K4Pa3TaN8 [R-3m] was studied in r²SCAN, where its electron effective mass in the ab plane equals 4.5 mₑ and its effective electron mass in the c direction equals 3.3 mₑ.